- F-modified a-HfO2 (O → 2 F, 0.8 per nm²), initially bare, recoil ejection of Hf from the surface, kick along the outward normal to the Hf atom, which has 5 Hf-O and 1 Hf-F bonds to the surface and lies 1.08 Å below the highest atom, 1.19 nm² cell at 0 K: HSE06 on r2SCAN geometries (remark: not checked against measurements; a learned potential made the glass) energy cost of removing a neutral hafnium atom with all atomic positions fixed 24.52 eV
- H-terminated Si(100)-(2×1) (initially one H per dimer atom) with 5.1 H atoms per nm² replaced by I, recoil ejection of SiI from the surface, kick along the outward normal to the group SiI as a whole, which has 3 Si-Si bonds to the surface and whose Si lies 2.35 Å below the highest atom, 1.18 nm² cell at 0 K: PBEsol on r2SCAN geometries (remark: the same calculation in r2SCAN missed its lab check on differences between elements' cohesive energies) unrelaxed removal energy of neutral SiI (all atoms fixed) 6.12 eV